Calculated properties

When a Rh-for-Sb substitution in orthorhombic antimony triselenide (4c site, 5-fold coordinated by selenium, average site–Se distance 2.84 Å) is calculated with DD-RSH-CAM (remark: this charge state isn't settled), the nearest-neighbor Rh-Se distance (charge state +2) is 2.42 Å, the off-center displacement of Rh (charge state +2) is 0.40 Å, the nearest-neighbor Rh-Se distance (charge state 0) is 2.36 Å, the off-center displacement of Rh (charge state 0) is 0.30 Å, the nearest-neighbor Rh-Se distance (charge state -1) is 2.52 Å and the off-center displacement of Rh (charge state -1) is 0.28 Å.